DFT results

Task: estimate the PBEsol result for the (10-10) face of Sc2SiSe (No. 166) (slab thickness = 10.9 Å).
Answer: surface energy γ 1.7 J/m2

Q: What does PBEsol give for the v_S⁰ defect (next to 1 Cd and 3 Zn) in CdZn2S3 (No. 160) (relative to the pure elements, supercell of 24 atoms)?
A: The E_f is 3.4 eV.

Task: estimate the PBEsol result for the Ni_Zn defect in LaPdZnGe2 (No. 119) (1/5 substitution).
Answer: energy of substitution -0.2 eV

Task: estimate the HSE06 result for a neutral Bi vacancy (site 2 of 3) in Cs4TlBi3 (Pmm2) (32-atom cell).
Answer: mean density of states in a window of roughly ±0.4 eV centred on EF 0.409 states/eV per atom

Task: estimate the HSE06 result for the (100) face of Sr2CuO2ClI (No. 107) (slab thickness = 5.9 Å).
Answer: work function Φ 4.5 eV

Q: What does r2SCAN give for the (110) face of Rh8Ni (No. 139) (slab thickness = 11.3 Å)?
A: The work function Φ is 5.1 eV.

Task: estimate the PBEsol result for the (010) surface of Na3SbCo2O6 (C2/m) (13.6 Å film).
Answer: surface energy γ 0.7 J/m2

Task: estimate the PBEsol result for the (110) face of Sc2InAlN4 (No. 123) (slab thickness = 11.1 Å).
Answer: ionization potential (IP) 3.9 eV

Q: What does HSE06 give for a (100) film of RhPt2Zn (~8 Å thick ({110} of the parent tetragonal lattice), outermost Pt replaced by Ir)?
A: The computed band gap Eg is 0.0 eV.

Task: estimate the PBEsol result for Ca4SnGeTe6 (No. 12).
Answer: cell volume per atom 30 A^3/atom

Task: estimate the PBEsol result for a neutral Bi vacancy in Sc5Bi4Te (I4/m) (30-atom cell, from the pure elements).
Answer: E_f 2.9 eV

Task: estimate the HSE06 result for Ta substituting for Ag in delafossite AgAlO2 (R-3m) (1 in 7) (remark: doubtful: differences from other cells or methods may come from unequal k-meshes, smearings or other settings).
Answer: largest on-site spin moment 0.689 μB

Q: What does PBEsol give for the v_N⁰ defect (site 4 of 5) in In5GaN5Sb (No. 156) (periodic cell with 36 atoms)?
A: The mean density of states in a window of roughly ±0.4 eV centred on EF is 0.172 states/eV per atom.

Q: What does PET-OMat-S (machine-learned potential) give for the Pd_Sb⁰ defect (10-fold site) in Sr3Pd4Sb4 (No. 47) (relative to the pure elements, supercell of 33 atoms)?
A: The E_f is 1.2 eV.

Task: estimate the PET-OMat-S (machine-learned potential) result for Ta2NbRu2Cu (No. 99) (remark: doubtful: it relaxed to a cell whose proportions differ from the given one's by over 8%).
Answer: heat of formation -0.1 eV atom⁻¹

Q: What does HSE06 give for the Si_C defect in Ta2GaC MAX phase (1/8 substitution)?
A: The mean density of states in a window of roughly ±0.4 eV centred on EF is 0.321 states/eV per atom.

Q: What does PBEsol give for F substituting for O (site 1 of 2) in Ir2CuO6 (P42/mnm) (1 in 24)?
A: The energy of substitution is -0.5 eV.

Task: estimate the HSE06 result for Ca3PBr3 (Pm-3m).
Answer: computed widest DOS gap near the Fermi level EF 2.559 eV and computed E_LUMO − E_HOMO 2.559 eV

Task: estimate the HSE06 result for the Zn_Ga defect in Cu2Ga2S3Te (No. 5) (1/8 substitution) (remark: doubtful: it includes the strain energy of another functional's geometry).
Answer: energy of substitution 0.7 eV

Q: What does HSE06 give for the I_Te defect in ordered PbS0.75Te0.25 (No. 38) (1/4 substitution)?
A: The computed widest DOS gap near the Fermi level EF is 0.511 eV and the computed E_LUMO − E_HOMO is 0.000 eV.

Task: estimate the r2SCAN result for Mg2Sc3MnS8 (No. 166).
Answer: mean density of states in a window of roughly ±0.4 eV centred on EF 0.146 states/eV per atom, spin polarization near the Fermi level 99.72 % and largest on-site spin moment 3.958 μB

Q: What does TPSS give for Ag12Sn2BiSb (No. 139) (remark: doubtful: it includes the strain energy of another functional's geometry)?
A: The mixing energy relative to Ag6SnSb and Ag6SnBi in the P4/mmm structure is 0.933 meV atom⁻¹.

Task: estimate the PET-MAD-S 1.6 (machine-learned potential) result for the (110) face of Y5PdTe4 (No. 87) (slab thickness = 13.4 Å).
Answer: surface energy γ 0.5 J/m2

Q: What does BEEF-vdW give for MnCoSi2 (No. 12)?
A: The cell volume per atom is 11 A^3/atom.